Calculated properties

With DFT-r2SCAN, we obtain for a (0001)-oriented surface of Ni₉Ti₂Zr [R3̄m] (12.5 Å film) a mean distance to the nearest neighbour of 2.497 Å, a distance between the film's outermost nuclei of 10.43 Å and a shortest distance between two atoms of 2.445 Å. With DFT-HSE06, we obtain for the (110) surface of Fr2NiCl6 [Fm-3m] (7.3 Å film) a mean distance to the nearest neighbour of 2.523 Å, a distance between the film's outermost nuclei of 6.567 Å and a shortest distance between two atoms of 2.206 Å.